Simulation summary

SrMoO$_{3}$ (strontium molybdenum trioxide) (Pm$\bar{3}$m) by GGA-PBEsol → calculated bandgap energy 0.00 eV
Cs5Rb3Pt4 (Pm), start: r²SCAN by GW (G0W0 from r²SCAN) → calculated bandgap energy 2.77 eV
Ba$_2$CdO$_6$W (I4/m, No. 87) by HSE → calculated bandgap energy 4.70 eV
Bi$_{3}$InSn$_{2}$Se$_{8}$ (C2/m) by HSE → calculated bandgap energy 0.64 eV